ZB GaAs, Ga on the As site adjacent to Ga on the As site (Ga_As–Ga_As), charge 0, spin 1, about Cs symmetry, nucleus: As with 4 Ga at 2.45 to 2.48 Å, 3.92 Å from the atom with the most spin, mean of 2 alike
functional: HSE06
remark: the ground state is unsure; the isotropic part lacks core polarization; in a test radical the isotropic part was over 25% off the all-electron value
isotropic part of the ⁷⁵As hyperfine interaction: 19.7 MHz
axial component T of the As-75 hyperfine tensor (A∥ = a_iso + 2T): 6.97 MHz